[r2SCAN] orthorhombic ordered Ge₀.₅Sn₀.₅O₂ [Cmmm, #65], neutral Ge-on-Sn antisite defect (Ge_{Sn}), 24-atom supercell, referenced to the pure elements (remark: doubtful): defect formation energy = 0.25 eV
[PET-MAD-S 1.6 (machine-learned potential)] rhombohedral CdSnSbBi [R3m, #160], (112̄0) surface, thickness t = 7.0 Å: surface energy = 0.43 J/m2
[HSE06@PBE] orthorhombic Al₂Ga₂P₃As [Pmm2, #25], neutral Ga-on-Al antisite defect (Ga_{Al}), supercell of 32 atoms: calculated widest gap near the Fermi level = 2.052 eV, calculated gap between filled and empty levels = 2.052 eV
[HSE06@PBE] TeSe [C2], (100) surface, 22.3 Å film: ionization energy = 5.30 eV
[PBEsol] trigonal Mg₃S₂Te [P31m, #157]: shear modulus (Hill average) = 14.97 GPa, Young's modulus (Hill average) = 40.70 GPa, elastic constant C11 = 71.41 GPa, elastic constant C12 = 41.28 GPa, elastic constant C13 = 35.89 GPa, elastic constant C33 = 67.09 GPa
[PBEsol] monoclinic ordered Cd₀.₅Zn₀.₅Te [Cm, #8]: bulk modulus = 45 GPa
[PBE] GeBiSbTe₄, neutral Ge vacancy (V_{Ge}) in a sheet, 28-atom supercell, referenced to the pure elements (remark: doubtful: it includes the strain energy of another functional's geometry): defect formation energy = 1.52 eV
[r2SCAN+D3(BJ)] Pb₃GeI₈, sheet: electron affinity = 3.72 eV
[HSE06] tetragonal Cu₂Li₂SeTe [P4mm, #99], neutral Te-on-Se antisite defect (Te_{Se}), supercell of 24 atoms: calculated widest gap near the Fermi level = 1.627 eV, calculated gap between filled and empty levels = 1.627 eV
[PBEsol] rhombohedral Fe₂O₃ [R3̄c, #167], (0001) surface, thickness t = 4.4 Å (remark: doubtful): mean distance to the nearest neighbour = 1.781 Å, distance between the film's outermost nuclei = 3.158 Å, shortest distance between two atoms = 1.758 Å
[PBEsol] Si2CGe [R3m]: lattice constant a = 3.347 Å, lattice constant c = 18.24 Å
[r2SCAN+rVV10] B1 PbTe (remark: doubtful: it includes the strain energy of another functional's geometry): energy of formation = -0.50 eV/atom; vs experiment: formation enthalpy = -69.45 kJ/mol (298 K)
[PET-OMat-S (machine-learned potential)] CuAl2-type NiZr₂, (1 0 1) surface, thickness t = 8.2 Å: surface energy = 1.63 J/m2
[SevenNet-0 (machine-learned potential)] monoclinic NbTaBi₂O₈ [Pm, #6]: energy of formation = -2.01 eV/atom
[r2SCAN+rVV10] anatase HfO₂, (1 1 0) surface, thickness t = 7.1 Å (remark: doubtful: it includes the strain energy of another functional's geometry): surface energy = 2.13 J/m2
[r2SCAN] B19 WIr [Pmma], (100) surface, 13.3 Å film: surface energy = 2.81 J/m2
[HSE06@PBE] cubic BAs [F-43m]: calculated band gap = 1.86 eV; vs experiment: band gap = 1.8 eV (approximate value)
[PBEsol] InGa3As2P2 [Pm], neutral In-on-Ga antisite (site 2 of 6), 32-atom cell, from the pure elements: defect formation energy = 0.39 eV
[r2SCAN] orthorhombic ordered Si₀.₂₅Ge₀.₇₅ [Cmcm, #63]: energy of formation = 0.01 eV/atom
[r2SCAN] FeNiB2 [Pmn21]: energy of formation = -0.21 eV/atom
[SevenNet-0 (machine-learned potential)] CoAg2Cu [C2/m], (010) surface, 4.0 Å film: surface energy = 1.25 J/m2
[RPBE] MnP-type NiSi: density of states within about 0.4 eV of the Fermi level = 0.292 states/eV per atom
[PBEsol] monoclinic ordered Cd₀.₂₅Zn₀.₇₅O [Pm, #6], Mg-for-Zn substitution (Mg_{Zn}) (site 1 of 3), substituted fraction x = 1/12: substitution energy = -2.43 eV
[PBEsol] tetragonal ordered Hg₀.₂₅Zn₀.₇₅S [P4̄m2, #115], Cu-for-Hg substitution (Cu_{Hg}), ε_biaxial = +1.2%, strain plane (001) in the ordered-cell basis, doping level 1/4: lattice constant a = 3.903 Å, lattice constant c = 10.69 Å, mean distance from the doped site to its 4 nearest neighbours = 2.279 Å, change in volume per atom = -2.016 %